homogeneous gas-phase protolytic reaction between TiBr4 and CH3SH producing Ti(CH3S)Br3 and HBr by ωB97M-V//ωB97X-D3(BJ) (remark: this method missed its lab check on activation energies) -> enthalpic barrier at 298 K from infinitely separated reactants along the singlet reaction path 78.7 kJ mol⁻¹
gas-phase formation of TaH4(CH3O) and SiH3OCH3 from TaH3(CH3O)2 and SiH4 via ligand exchange by ωB97M-V//ωB97X-D3(BJ) (remark: not checked against measurements; the saddle lies below the separated products) -> enthalpic barrier at 298 K from infinitely separated reactants along the singlet reaction path 50.4 kJ mol⁻¹
the gas-phase oxidative addition Ru(cymene) + CH3OH → RuH(cymene)(CH3O), cymene: p-cymene by ωB97M-V//ωB97X-D3(BJ) (ωB97X-V for some structures) (remark: this method missed its lab check on activation energies) -> enthalpic barrier at 298 K from infinitely separated reactants along the singlet reaction path -7.1 kJ mol⁻¹
the gas-phase oxidative addition Ru(cod)(CO)2 + SiH2Cl2 → RuH(SiHCl2)(cod)(CO)2, cod: 1,5-cyclooctadiene by PW6B95-D3(BJ)//ωB97X-D3(BJ) (remark: the same calculation in ωB97M-V missed its lab check on activation energies) -> enthalpic barrier at 298 K from infinitely separated reactants along the singlet reaction path -24.5 kJ mol⁻¹
gas-phase reaction Ru(cyclo[CHCHCHCHN])(EtCp) + C6H5OH → Ru(OC6H5)(cyclo[CHCHCHCHN]) + EtCpH, second reactant: a molecular model of a phenolic hydroxyl; surface modeled: an oxidised carbon mask, or a resist; EtCpH: 1-ethylcyclopentadiene by PW6B95-D3(BJ)//ωB97X-D3(BJ) (remark: not checked against measurements; the saddle lies below the separated products; part of the path wasn't followed, so the barrier may be higher) -> enthalpic barrier at 298 K from infinitely separated reactants along the singlet reaction path 185.2 kJ mol⁻¹
gas-phase protolysis Ru(Me-amd)2(CO)2 + N2H4 → Ru(Me-amd)(NH2NH)(CO)2 + HMe-amd, HMe-amd: N,N'-dimethylacetamidine, Me-amd: N,N'-dimethylacetamidinate by ωB97M-V//ωB97X-D3(BJ) (remark: this method missed its lab check on activation energies; the saddle lies below the separated products) -> enthalpic barrier at 298 K from infinitely separated reactants along the singlet reaction path -21.3 kJ mol⁻¹
gas-phase Cp protonolysis RuEtCp(CO)2 + PH3 → Ru(C2H5)(PH2)(CO)2 + CpH by r2SCAN-D4//ωB97X-D3(BJ) (remark: the same calculation in ωB97M-V missed its lab check on activation energies; the saddle lies below the separated products) -> enthalpic barrier at 298 K from infinitely separated reactants along the singlet reaction path 109.4 kJ mol⁻¹
Al(CH3)3 + (CH3)2NNH2 → Al(CH3N(CH3)NH)(CH3)2 + CH4 (protonolysis, gas phase) by PW6B95-D3(BJ)//ωB97X-D3(BJ) (remark: the same calculation in ωB97M-V missed its lab check on activation energies) -> enthalpic barrier at 298 K from infinitely separated reactants along the singlet reaction path 10.6 kJ mol⁻¹
the gas-phase abstraction Nb(CH3)3Cl2 + O → Nb(CH2)(CH3)2Cl2 + OH by CCSD(T)//ωB97X-D3(BJ) (remark: the same calculation in ωB97M-V missed its lab check on activation energies; its basis overbinds saddles with such heavy atoms, so the barrier is probably too low) -> TS enthalpy relative to isolated reactants (triplet surface, T = 298 K) 24.5 kJ mol⁻¹
gas-phase reaction MoOF4 + (CH3)2NNH2 → MoO(CH3N(CH3)NH)F3 + HF by CCSD(T)//ωB97X-D3(BJ) (remark: the same calculation in ωB97M-V missed its lab check on activation energies; its basis overbinds saddles with such heavy atoms, so the barrier is probably too low) -> enthalpic barrier at 298 K from infinitely separated reactants along the singlet reaction path -44.7 kJ mol⁻¹
gas-phase exchange reaction between SiH[N(CH3)2]3 and Si2H6 to form SiH2[N(CH3)2]2 + CH3N(CH3)SiH2SiH3 by r2SCAN-D4//ωB97X-D3(BJ) (remark: not checked against measurements) -> enthalpic barrier at 298 K from infinitely separated reactants along the singlet reaction path 90.5 kJ mol⁻¹
homogeneous gas-phase protolytic reaction between MoBr4 and N2H4 producing Mo(NH2NH)Br3 and HBr by PW6B95-D3(BJ)//ωB97X-D3(BJ) (remark: the same calculation in ωB97M-V missed its lab check on activation energies; the saddle lies below the separated products) -> TS enthalpy relative to isolated reactants (triplet surface, T = 298 K) -10.7 kJ mol⁻¹
the gas-phase ligand exchange SiH(N(CH3)2)3 + SiH2Cl2 → SiCl(N(CH3)2)3 + SiH3Cl by PBE0-D3(BJ)//ωB97X-D3(BJ) (remark: not checked against measurements; part of the path wasn't followed, so the barrier may be higher) -> enthalpic barrier at 298 K from infinitely separated reactants along the singlet reaction path 111.0 kJ mol⁻¹
homogeneous gas-phase protolytic reaction between Ga(C2H5)(OH)2 and H2O producing Ga(OH)3 and C2H6 by r2SCAN-D4//ωB97X-D3(BJ) (remark: the same calculation in ωB97M-V missed its lab check on activation energies) -> enthalpic barrier at 298 K from infinitely separated reactants along the singlet reaction path 50.3 kJ mol⁻¹
gas-phase CH3OH activation by CoCl2 through oxidative addition to yield CoH(CH3O)Cl2 by CCSD(T)//ωB97X-D3(BJ) (remark: the same calculation in ωB97M-V missed its lab check on activation energies; a large T1 diagnostic; its basis overbinds saddles with such heavy atoms, so the barrier is probably too low) -> enthalpy barrier at 298 K with respect to the free reactants on the doublet potential energy surface 204.8 kJ mol⁻¹
gas-phase reaction CH2CCHCHCHCCH → CHCCHCCHCCH + H2 by rev-vdW-DF2//PBE0-D3(BJ) (remark: the same calculation in ωB97M-V missed its lab check on main-group barriers) -> Eyring activation enthalpy at 298 K (single step) 324.8 kJ mol⁻¹